Computed values

With r2SCAN, we obtain for rhombohedral Ni$_{3}$S$_{8}$ in R$\bar{3}$ (wavelength: 633, thickness: 200) a minimum plasma frequency over polarization directions of 2.62 eV, a second-largest principal plasma energy ħω_p as a fraction of the largest of 0.98, a reflectance (633 nm) of 37 %, a localized surface plasmon resonance quality factor −ε$_{1}$/ε$_{2}$ at 633 nm of 0.00, a color coordinate L* of 65 and an a* of 2.
Calculations on hexagonal LiCuSb in P6$_{3}$mc with r2SCAN yield a minimum plasma frequency over polarization directions of 5.40 eV, a planar-surface α$_{s}$ of 38 %, a localized surface plasmon resonance quality factor −ε$_{1}$/ε$_{2}$ at 555 nm of 1.72, a reflectance (555 nm) of 60 %, a visible light transmittance of a film 10 nm thick of 73 % and a ΔR between polarizations at 555 nm of 28 points.
Calculations on orthorhombic PdGaAl in Pnma (wavelength: 633, thickness: 10) with PBEsol yield a minimum plasma frequency over polarization directions of 7.86 eV, a reflectance (633 nm) of 82 %, a localized surface plasmon resonance quality factor −ε$_{1}$/ε$_{2}$ at 633 nm of 2.50, a color coordinate L* of 84, an a* of 10 and a yellowness (b*) of 19.
Calculations on Li4PtH4 in I4/m with r2SCAN+rVV10 yield a minimum plasma frequency over polarization directions of 4.98 eV, a planar-surface α$_{s}$ of 39 %, a localized surface plasmon resonance quality factor −ε$_{1}$/ε$_{2}$ at 633 nm of 1.88, a reflectance (633 nm) of 60 %, a visible light transmittance of a film 10 nm thick of 82 % and a ΔR between polarizations at 633 nm of 32 points.
Calculations on rhombohedral Ca$_{2}$Mg$_{17}$ in R$\bar{3}$m (wavelength: 350, thickness: 10) with PBEsol yield a minimum plasma frequency over polarization directions of 4.24 eV, a second-largest principal plasma energy ħω_p as a fraction of the largest of 0.92, a reflectance (350 nm) of 83 %, a localized surface plasmon resonance quality factor −ε$_{1}$/ε$_{2}$ at 350 nm of 3.36, a color coordinate L* of 94 and an a* of 0.00.
Calculations on 1H-CaAlSi in P$\bar{6}$m2 with r2SCAN yield a minimum plasma frequency over polarization directions of 3.56 eV, a planar-surface α$_{s}$ of 55 %, a localized surface plasmon resonance quality factor −ε$_{1}$/ε$_{2}$ at 555 nm of 0.00, a reflectance (555 nm) of 41 %, a visible light transmittance of a film 10 nm thick of 43 % and a ΔR between polarizations at 555 nm of 11 points.
With r2SCAN, we obtain for rhombohedral ScZrN$_{2}$ in R$\bar{3}$m a minimum plasma frequency over polarization directions of 6.32 eV, a planar-surface α$_{s}$ of 30 %, a localized surface plasmon resonance quality factor −ε$_{1}$/ε$_{2}$ at 633 nm of 4.09, a reflectance (633 nm) of 83 %, a visible light transmittance of a film 10 nm thick of 90 % and a ΔR between polarizations at 633 nm of 13 points.
Calculations on orthorhombic PtAu$_{2}$Al$_{6}$ in Immm with r2SCAN yield a minimum plasma frequency over polarization directions of 7.42 eV, a planar-surface α$_{s}$ of 23 %, a localized surface plasmon resonance quality factor −ε$_{1}$/ε$_{2}$ at 633 nm of 4.08, a reflectance (633 nm) of 88 %, a visible light transmittance of a film 10 nm thick of 70 % and a ΔR between polarizations at 633 nm of 0 points.
With r2SCAN, we obtain for tetragonal Ca$_{2}$Mo$_{3}$N$_{7}$ in P$\bar{4}$2$_{1}$m (wavelength: 555, thickness: 200) a minimum plasma frequency over polarization directions of 0.16 eV, a second-largest principal plasma energy ħω_p as a fraction of the largest of 1, a reflectance (555 nm) of 24 %, a localized surface plasmon resonance quality factor −ε$_{1}$/ε$_{2}$ at 555 nm of 0.00, a color coordinate L* of 57 and an a* of 1.
Calculations on tetragonal Li$_{2}$Pt$_{2}$B in P4/mbm (wavelength: 633, thickness: 10) with PBEsol yield a minimum plasma frequency over polarization directions of 4.21 eV, a second-largest principal plasma energy ħω_p as a fraction of the largest of 0.90, a spectral width of the transparent region above the lowest plasmon frequency of 0.20 eV, a reflectance (633 nm) of 28 %, a localized surface plasmon resonance quality factor −ε$_{1}$/ε$_{2}$ at 633 nm of 0.00 and a color coordinate L* of 63.
With r2SCAN, we obtain for tetragonal Zr$_{3}$Te in I$\bar{4}$ (wavelength: 633, thickness: 10) a minimum plasma frequency over polarization directions of 1.22 eV, a second-largest principal plasma energy ħω_p as a fraction of the largest of 1, a reflectance (633 nm) of 57 %, a localized surface plasmon resonance quality factor −ε$_{1}$/ε$_{2}$ at 633 nm of 0.00, a color coordinate L* of 79 and an a* of 0.00.
Calculations on SrSn3Sb4 in Pm-3m (wavelength: 633, thickness: 10) with PBE yield a minimum plasma frequency over polarization directions of 4.84 eV, a reflectance (633 nm) of 83 %, a localized surface plasmon resonance quality factor −ε$_{1}$/ε$_{2}$ at 633 nm of 1.78, a color coordinate L* of 93, an a* of -1 and a yellowness (b*) of 5.